O segregated at the Σ5 (310)[001] symmetric tilt grain boundary in fcc Al, one solute atom per 1.01 nm² by r2SCAN (remark: this method missed its lab check) → impurity segregation energy at the preferred site with respect to an interstitial position in bulk Al (negative = exothermic) -0.20 eV